formula & system & theory & remark & result \\
\hline
α-cristobalite SiO$_2$(101) with a single-silanol density of 4.9 nm⁻² & band of the C-C stretch of CH3 bonded to C (mixed with the rock of CH3 bonded to C; bend of CH bonded to two C and Ru; one mode per cell) at the reacting site after the step O-H* + Ru(EtCp)(dmpd) → O-Ru(EtCp)* + Hdmpd (dmpd = 2,4-dimethylpentadienyl), lateral cell size 1.6 nm² & rev-vdW-DF2 & such values missed their lab check in r2SCAN+rVV10; the product may have lower forms & harmonic normal-mode frequency 961 cm^-1 \\
Si & complex formed by a substitutional C impurity and the vacancy, charge -2, C1 but nearly Cs symmetry, local vibrational mode: the 2nd highest of 2 & RPBE at r2SCAN's lattice & the ground state's spin is unsure & harmonic wavenumber for a supercell of 64 lattice sites with single-k-point sampling 739 cm^-1 \\